* (101) surface of α-cristobalite SiO2 with a single-silanol density of 4.9 nm⁻², N atom (in C6H18HfN3OZn; bonded to 2 C and Hf; one of 2 alike) of the adsorbed product of the step Zn-O-H* + Hf(NMe2)4 → Zn-O-Hf(NMe2)3* + HNMe2 (earlier: ZnMe2 binds at O-H and loses Me as CH4, then H2O replaces the grafted group's Me with OH, releasing CH4), coverage 0.61 per nm²: r2SCAN ΔSCF on r2SCAN+rVV10 geometries (remark: not checked against measurements; the product may have lower forms) N 1s core-electron binding energy shift (ΔCEBE) relative to N coordinated by 2 C and one Hf in the free TDMAH molecule 0.69 eV, N 1s binding-energy shift excluding final-state relaxation (reference: N bonded to 2 C and Hf in the gas-phase Hf(NMe2)4 precursor) 1.12 eV, screening contribution ΔE_scr to the N 1s XPS shift from N with 2 C and one Hf as nearest neighbours in Hf(NMe2)4 vapour -0.43 eV